Task: estimate the HSE06 on r2SCAN geometries result for a single interstitial Mo atom in a-TiO2 (average of the lowest-energy sites of the cells) (remark: not checked against measurements; a learned potential made the glass; charge or spin leaves the guest in some cells).
Answer: charge-state transition level (3+/5+) referenced to the VBM 3.01 eV

Task: estimate the HSE06 result for substitutional Nb on the In site (Nb_In) in cubic indium monophosphide (F-43m) (ground-state structure at each charge state q).
Answer: charge-state transition level (+/2+) referenced to the VBM 0.25 eV, dε(+2/+1)/dP, referenced to the VBM -20 meV/GPa and pressure coefficient of E_C − ε(+2/+1) 109 meV/GPa

Q: What does HSE06 give for As on Si's site next to interstitial Si in diamond cubic Si (Fd-3m) (net spin 1 μB at charge 0 and 0 μB at charge -1) (remark: it has rearranged away from the named sites)?
A: The charge-state transition level (-/0) referenced to the VBM is 0.80 eV and the charge-state transition level (-/0) under the CBM is 0.34 eV.

Q: What does HSE06 give for interstitial Co (Co_i) in ordered Hf0.5Zr0.5O2 (P21) (alloy with ordered site occupancies) (remark: a lower state may be missing; less sure for a partly filled d or f shell; a charge may not be stable; the host's gap may be too narrow; this method missed its lab check)?
A: The charge-state transition level (3-/2-) referenced to the VBM is 5.46 eV and the charge-state transition level (3-/2-) under the CBM is 0.28 eV.